Q: What does PBE+D3(BJ) give for a (11-20)-oriented surface of wurtzite BP (d_slab = 6.3 Å)?
A: The electron affinity is 4.31 eV.

Task: estimate the r2SCAN+SOC result for a (100)-oriented surface of TiZrN (Cmmm, orthorhombic) (d_slab = 3.5 Å) (remark: doubtful: it includes the strain energy of another functional's geometry).
Answer: surface energy 2.14 J/m2